DFT results

According to DFT (r2SCAN), orthorhombic Sc4GaSbN (Cmcm) has a total spin mag. moment incl. SO coupling of 0.79 μB per formula unit.
According to DFT (r2SCAN), orthorhombic Y2AuN (Cmcm) has a total spin mag. moment incl. SO coupling of 0.39 μB per formula unit.
According to r2SCAN+rVV10, tetragonal K5ZnO2Te (P4/mmm) has a total spin mag. moment incl. SO coupling of 0.90 μB per formula unit.
According to DFT (r2SCAN), monoclinic Ca3TaO6 (C2/m) has a total spin mag. moment incl. SO coupling of 1.00 μB per formula unit.